Simulation summary

r²SCAN ΔSCF run on MgO (Fm-3m), Al on Mg's site, charge +1, atom: Mg with 6 O at 2.09 to 2.26 Å, 4.2 Å from the defect (remark: such values missed their lab check, which had only other elements; the frozen core may make Mg's shifts 10 to 20% too large) finished: Mg 2p core-level shift (CLS) referenced to the ideal bulk crystal = 0.49 eV, initial-state term of ΔE_B(Mg 2p) (defective minus perfect crystal) = 0.48 eV, final-state term of the Mg 2p CLS (referenced to the defect-free bulk) = 0.01 eV
PBEsol ΔSCF on r²SCAN geometries run on quartz (silica) (P3221), S-for-O substitution next to a Mg-for-Si substitution, charge +2, atom: Mg with 4 O at 1.88 to 2.10 Å and 1 Si at 2.62 Å, part of the defect (remark: such values missed their lab check, which had only other elements; the frozen core may make Mg's shifts 10 to 20% too large) finished: Mg 2p XPS chemical shift vs. Mg on the Si site (q = -2) = 6.99 eV
HSE06 ΔSCF on r²SCAN geometries run on anatase titanium dioxide, H interstitial next to a Mg-for-Ti substitution, charge -1, atom: Mg with 6 O at 1.99 to 2.13 Å, part of the defect (remark: such values missed their lab check, which had only other elements; the frozen core may make Mg's shifts 10 to 20% too large) finished: Mg 2p XPS chemical shift vs. Mg on the Ti site (q = -2) = 0.25 eV